Calculated properties

crystal; space group; system; theory; Bader charge on a single In atom at 1.8 Å from the defect centre, the lower of 2 distinct values there [e]; net Bader charge of one indium atom located 1.8 Å from the center of the defect, for the higher-valued of 2 kinds of site there [e]; Bader charge of one O atom 2.8 Å from the defect center [e]; Bader charge of one O atom 2.9 Å from the defect center [e]; Bader charge of one In atom 3.0 Å from the defect center [e]; Bader charge of one In atom 3.1 Å from the defect center [e]
bixbyite In2O3; Ia-3; C on O's site next to a vacancy of O, charge 0; DFT (r2SCAN); 1.52; 1.62; -1.28; -1.29; 1.76; 1.75